Simulation summary

HF2⁻-induced splitting of Ti(OH)F2-OTi(OH)3 (TiO2 model cluster) at its Ti–O bond under aqueous conditions, 3 additional explicit water molecules, 1 M etchant, pathway in which the metal first binds the incoming group by PBE0-D3(BJ)/SMD//B3LYP-D4 (remark: this method missed its lab check; includes the metal's uptake of water; the metal may hold too few waters; forms with a further bridge, which can be much lower, were left out) → Gibbs energy of the third intermediate relative to the separated reactants (with the bond whole and a new group other than water on the metal, 25 °C) -35.8 kJ/mol, Gibbs energy of the fourth transition state relative to the separated reactants (Ti-O breaks, 25 °C) -11.0 kJ/mol, Gibbs energy of the product complex relative to the separated reactants (25 °C) -30.7 kJ/mol
Al7BN8 (space group Cm), Fe_B, chemically ordered alloy by DD-RSH-CAM (remark: less sure for a partly filled d or f shell; this method missed its lab check) → transition level above valence band (+1/0) 0.30 eV, transition level below conduction band (+1/0) 5.60 eV, transition level above valence band (0/-1) 3.59 eV, transition level below conduction band (0/-1) 2.30 eV
hydroxylated MgO(111) surface (13.1 bridging OH/nm²), band of the rock of CH3 bonded to N (mixed with the antisymmetric N-C stretch of CH3 bonded to N; the 3rd highest in wavenumber of 3 such; 6 modes per cell) at the reacting site after the step O-H* + Hf(NMe2)4 → O-Hf(NMe2)3* + HNMe2, supercell cross-section 0.9 nm² by rev-vdW-DF2 (remark: not checked against measurements; the product may have lower forms) → infrared intensity (per cell, field normal to the surface) 0.3 km/mol
non-crystalline In–Ga–Zn oxide with [In]:[Ga]:[Zn] = 3:1:1, O atom (bonded to 3 In and 1 Zn at 2.03 to 2.22 Å), defect-free, melt-quenched sample 8 by LAK on r2SCAN geometries (remark: such values missed their lab check; a learned potential made the glass) → quadrupole coupling C_Q of ¹⁷O 2.17 MHz
SiO2 (space group P41212), α-cristobalite structure, in shear on (010) along [100], other stresses relaxed by r2SCAN → volume change (at 1.4% shear strain) 0.0 %, volume change (at 3.5% shear strain) 0.0 %, volume change (at 7% shear strain) -0.8 %, volume change (at 10.5% shear strain) -1.7 %, volume change (at 14% shear strain) -2.8 %, volume change (at 17.5% shear strain) -4.1 %
a-GaZnO (Ga:Zn = 1:1), Ga atom (with a share of the trapped electrons; neighbours O at 1.80 and 1.90 Å; H at 2.14 Å; nearest metal Zn at 2.35 Å; 1.85 Å from the defect) at an O vacancy holding one H (charge -1; as H on metal; the missing O was bonded to 2 Ga and 1 Zn; nearest metals Ga at 1.8 Å, Ga at 1.8 Å, Zn at 2.4 Å, Zn at 3.0 Å and Zn at 3.3 Å) by LAK ΔSCF on r2SCAN geometries (remark: not checked against measurements; a learned potential made the glass; metals trap two of the electrons; without the cell's charged background, about 0.2 eV higher per unit of positive charge) → core-level Ga 2p binding-energy shift (relative to its element's mean in the defect-free film) -0.55 eV
gaseous Ta(O)H(OiPr)2, name: hydridodiisopropoxooxotantalum by binary-encounter-Bethe (BEB) theory on G0W0 levels//ωB97X-D3(BJ) (remark: not checked against measurements) → peak total electron-impact ionization cross section 27.0 Å², electron energy at the peak of the ionization cross section 79 eV
decomposition of *HCOOH to *HCO and *OH on PF3-modified Mo(110) (PF3 coverage 3.6 nm⁻²), cell cross-section 1.12 nm^2 by harmonic transition-state theory on r2SCAN+rVV10//rev-vdW-DF2 (remark: the same calculation in rev-vdW-DF2 missed its lab check on clean surfaces' barriers) → log10 of the forward rate constant in s⁻¹ (200 °C) 10.2, log10 of the forward rate constant in s⁻¹ (300 °C) 10.7, log10 of the forward rate constant in s⁻¹ (400 °C) 11.2, log10 of the backward rate constant in s⁻¹ (300 °C, per site at unit coverages) -3.8
GaN, Au_Ga, net charge: +1, number of unpaired electrons: 3 by r2SCAN + T-matrix (remark: not checked against measurements; the defect's scattering is probably a little low; a charged defect's resonance can depend on the cell's size; leaves out scattering by the defect's spin or reorientation) → lowest resonant phonon-scattering frequency (sharp or broad, from the scattering phase shifts) 2.2 THz
beta-Ga2O3, (Ca_Ga + V_Ga) complex, charge -1, spin 1/2, on the Ga site with 4 O at a mean 1.84 Å and the Ga site with 6 O at a mean 2.00 Å, about C1 symmetry, nucleus: Ga with 5 O at 1.87 to 2.05 Å, 3.85 Å from the atom with the most spin by DD-PBE0 on HSE06 geometries (remark: the isotropic part lacks core polarization) → isotropic ⁶⁹Ga hyperfine coupling a -7.07 MHz, axial ⁶⁹Ga hyperfine coupling b (A∥ = a + 2b) 0.65 MHz
non-crystalline In–Ga–Zn oxide with [In]:[Ga]:[Zn] = 1:2:1, Ga atom (neighbours O at 1.87, 1.87, 1.89, 2.01 and 2.16 Å; nearest metal Zn at 2.83 Å; 2.48 Å from the defect) at an O vacancy (charge +2; the missing O was bonded to 2 Ga and 1 Zn; nearest metals Ga at 2.5 Å, Zn at 2.7 Å, Ga at 2.7 Å, Ga at 2.9 Å and Ga at 3.1 Å) by LAK on r2SCAN geometries (remark: such values missed their lab check; a learned potential made the glass) → quadrupole coupling C_Q of ⁷¹Ga 32.0 MHz, field-gradient asymmetry η 0.69
m-ZrO2, (Cl_O + Ga_Zr) complex, charge +1, spin 1/2, on the O site with 3 Zr at a mean 2.09 Å, about C1 symmetry, nucleus: Zr with 7 O at 2.06 to 2.37 Å, 2.11 Å from the atom with the most spin by HSE06 (remark: this charge is never the stable one; the isotropic part lacks core polarization) → axial ⁹¹Zr hyperfine coupling b (A∥ = a + 2b) 0.51 MHz
otherwise H-terminated diamond (111) surface, reaction SiH3* → SiH3(g) (desorption of a radical) at a surface C atom, neighbouring C capped by H, 0.88 nm² simulation cell by RPBE//r2SCAN+rVV10 (remark: not checked against measurements) → desorption energy 2.32 eV
Zr(NEtMe)4 adsorbed on bare GaAs(110), coverage 0.55 per nm², intact by r2SCAN+rVV10 → net Bader charge on the adsorbate 0.13 e, vacuum level shift on adsorption -1.15 eV
an O dangling bond (backed by two Hf) with F in place of the O near the interface of amorphous HfO2 on monolayer WS2, 1.5 Å into the amorphous HfO2 from interface 2 by HISS (remark: one site in one model; not checked against measurements) → passivation reaction energy (negative if exothermic) exchanging atoms with F2 molecules and O2 molecules (Fermi level at mid-gap of monolayer WS2) -2.59 eV
CH3CH2CH2CH on the Al/Ru-terminated (110) surface of RuAl by rev-vdW-DF2 (remark: this method missed its lab check; some starts fell apart, so it may be short-lived) → formation energy (against CH4(g) and H2(g)) 2.18 eV
amorphous In-Ga oxide (In:Ga = 2:1), O atom (bonded to 5 In; 2.97 Å from the defect) at interstitial H (charge +1; as a hydroxyl; nearest metals Ga at 2.6 Å, In at 2.7 Å, In at 2.8 Å, In at 2.8 Å and Ga at 3.1 Å) by LAK on r2SCAN geometries (remark: such values missed their lab check; a learned potential made the glass) → quadrupole coupling C_Q of ¹⁷O 2.50 MHz
a-InGaZnO4 with 6.9 surface OH sites per nm², those unreacted O-H bonds that were held in place (6 per cell) around the step O-H* + SiMe3(NMe2) → O-SiMe3* + HNMe2, supercell cross-section 1.2 nm² by finite-field PBEsol (remark: not checked against measurements; one small patch, and a learned potential made the glass; each bond is taken as a local mode) → summed infrared intensity of their stretches (before the step, field normal to the surface) 86 km/mol
unsupported w-AlN(0001) film (P6_3mc, 7 cation layers), 2×2 cell, 3 OH⁻ on the positive face and 3 H⁺ on the negative face, 1 In substituting Al per 33 Å² cell, dopants in the middle layers by r2SCAN+rVV10 (remark: not checked against measurements) → solution energy (taking up wurtzite InN and giving off wurtzite AlN) 0.764 eV per In
antipolar Pbca phase of Hf0.5Zr0.5O2 with 6.25% cation-site Sc and 3.12% anion-site Cl substitution, stress-free, Hf15Zr15Sc2O62Cl2 SQS supercell, one configuration by r2SCAN (remark: not checked against measurements) → theoretical band gap (counting any defect levels) 4.36 eV
a-InGaO (In:Ga = 1:1), In atom (bonded to 6 O; to 5 O without the defect; 2.55 Å from the defect) at interstitial H (charge -1; as a hydroxyl; nearest metals Ga at 2.4 Å, In at 2.5 Å, In at 2.6 Å, Ga at 2.6 Å and Ga at 2.8 Å) by LAK on r2SCAN geometries (remark: such values missed their lab check, which had only other elements; a learned potential made the glass; it may ionize in a larger cell; metals trap two of the electrons, and in HSE06 such forms are almost never as stable as charge +1; includes a lasting rearrangement of the glass) → quadrupole coupling C_Q of ¹¹⁵In 165 MHz
Si (space group Fd-3m), Pd interstitial at the 90° Shockley partial dislocation, Burgers vector 1/6⟨112⟩, line along ⟨110⟩, glide plane (111), core structure: glide set, with the single-period reconstruction, one defect per 15.4 Å of line by r2SCAN → distance from Pd to its nearest atom (in the bulk, charge 0) 2.46 Å, Löwdin charge of Pd (in the bulk, charge 0) 0.43 e, relaxation volume (in the bulk, charge 0) 7.8 Å³
near-interfacial O_i defect in an a-ZrO2/a-SiO2 stack, site in a-ZrO2 at 0.6 Å from interface no. 1, bound to 2 O in the +2 state and to 2 Si plus 1 Zr in the -2 state by r2SCAN (remark: one site in one model; includes a wider rearrangement of the stack; the defect moves or rebonds away from this site; not converged with the cell's size; an unsure charge correction; its depth differs with its charge; the same calculation in HSE06 missed its lab check) → transition level above valence band of amorphous ZrO2 (+1/-2) 0.71 eV
reaction SiH3N(C(CH3)(NCH3))(CH3)* → SiH2N(C(CH3)(NCH3))(CH3)* + H* on Sc/Si-terminated ScSi(010) (axes c < a < b) by rev-vdW-DF2 (remark: this method missed its lab check; it probably has a faster way to split) → activation barrier from the adsorbed reactant 0.32 eV, energy of the transition state relative to the gas-phase reactant -2.04 eV